First-principles data

Crystal, Symmetry, Theory, DD-r²SCANH E_g(min. direct) − E_g(fundamental) [eV]
CdZnInSbTe2, Cc, DD-r2SCANH with spin-orbit coupling, 0.00
InGa2N3, Cc, DD-r2SCANH with spin-orbit coupling, 0.00
Cd2ZnInGaAs2Se2S, Cm, DD-r2SCANH with spin-orbit coupling, 0.00
LaAcO2Te, P3m1, DD-r2SCANH with spin-orbit coupling, 0.13
AlSi2P, R3m, DD-r2SCANH, 0.87
rocksalt MgS, Fm-3m, DD-r2SCANH, 1.19
KSrGeNbO6, F-43m, DD-r2SCANH with spin-orbit coupling, 0.00
K2HgCl4, Cmmm, DD-r2SCANH with spin-orbit coupling, 0.04
BeCP2, I-42d, DD-r2SCANH, 0.24
Na2HgCl4, Cmmm, DD-r2SCANH with spin-orbit coupling, 0.01
wurtzite ZnO, P63mc, DD-r2SCANH with spin-orbit coupling, 0.00
Cs5SnP3, C2/m, DD-r2SCANH with spin-orbit coupling, 0.00